Simulation summary

When a cesium dopant on a potassium site in rhombohedral KNbO<sub>3</sub> in R3m, no. 160 (1 in 9) is calculated with DFT (PBEsol), the substitution energy E<sub>sub</sub> is 1.13 eV. We ran r²SCAN+D3(BJ)-ATM on a tin dopant on a vanadium site in corundum-type O<sub>3</sub>V<sub>2</sub> (1 in 16) (remark: doubtful: it includes the strain energy of another functional's geometry) and found that its substitution energy E<sub>sub</sub> is 3.25 eV. When a magnesium dopant on a tin site (site 1 of 2) in S<sub>2</sub>Sn in R-3m, no. 166 (1 in 12) is calculated with r²SCAN+rVV10, the substitution energy E<sub>sub</sub> is 0.93 eV. When a barium dopant on a strontium site (14-fold site) in PdSr<sub>3</sub> in Cmcm, no. 63 (1 in 18) is calculated with PET-OMAD-S (machine-learned potential), the substitution energy E<sub>sub</sub> is 0.12 eV. We ran WC on a copper dopant on a rhodium site in Mg<sub>3</sub>Rh<sub>4</sub>Ti in P4/mmm, no. 123 (1 in 16) (remark: doubtful: it includes the strain energy of another functional's geometry) and found that its substitution energy E<sub>sub</sub> is 0.74 eV. We ran r2SCAN meta-GGA on a cadmium dopant on a tin site in La<sub>3</sub>NiSn in P6<sub>3</sub>/mmc, no. 194 (1 in 6) and found that its substitution energy E<sub>sub</sub> is 1.01 eV. We ran HSE06 hybrid DFT on a palladium dopant on a platinum site (11-fold site) in PPt<sub>5</sub>Sn in P4/mmm, no. 123 (1 in 20) and found that its substitution energy E<sub>sub</sub> is -0.29 eV. When a silicon dopant on a carbon site in C<sub>2</sub>PtTi<sub>3</sub> in P6<sub>3</sub>/mmc, no. 194 (1 in 16) is calculated with TM (remark: doubtful: it includes the strain energy of another functional's geometry), the substitution energy E<sub>sub</sub> is 3.57 eV.